Sb2PBi (I-42d) was studied in PBEsol (remark: doubtful), where its mean density of states in a window of roughly ±0.2 eV centred on E_F equals 0.570 states/eV per atom.

CuBaSeO6 (P312) was studied in revTPSS, where its mean density of states in a window of roughly ±0.2 eV centred on E_F equals 0.527 states/eV per atom.

Within r2SCAN, tungsten aluminum oxide (WAlO4) (Cmmm) (-0.75% uniaxial deformation along [010]) is found to have a mean density of states in a window of roughly ±0.2 eV centred on E_F of 0.158 states/eV per atom, an E(ε) − E(0) of 0.681 meV atom⁻¹ and a longitudinal stress in uniaxial tension (+) or compression (−) of -2.987 GPa.

Ca5In4Al intermetallic (P4/mmm) was studied in HSE06, where its mean density of states in a window of roughly ±0.2 eV centred on E_F equals 0.373 states/eV per atom.

Within HISS, Au2Pb3 intermetallic (P6_3/mmc) is found to have a mean density of states in a window of roughly ±0.2 eV centred on E_F of 0.425 states/eV per atom.

Within r2SCAN, zirconium scandium carbide (ZrScC4) (P6/mmm) is found to have a mean density of states in a window of roughly ±0.2 eV centred on E_F of 0.250 states/eV per atom.

Al3Mo2Cu (P4/mmm) (on the lattice of Ti3Mo2Cu) was studied in r²SCAN+SOC, where its mean density of states in a window of roughly ±0.2 eV centred on E_F equals 0.839 states/eV per atom.

Within HSE06, yttrium bismuth oxide (Y2BiO2) (I4/mmm) is found to have a mean density of states in a window of roughly ±0.2 eV centred on E_F of 0.101 states/eV per atom.